Mg6SnS8 (Fm-3m)
functional: DFT-r2SCAN
density: 3.041 g/cm³
mean distance to the nearest neighbour: 2.582 Å
lattice constant a: 10.44 Å
mean distance from the Mg site to its 6 nearest neighbours: 2.611 Å

K₂SrLa₃Ca₆ (I4mm)
functional: DFT-r2SCAN
density: 2.402 g/cm³
mean distance to the nearest neighbour: 3.842 Å
lattice constant a: 6.031 Å
lattice constant c: 31.28 Å
mean distance from K to its 14 nearest neighbours: 4.547 Å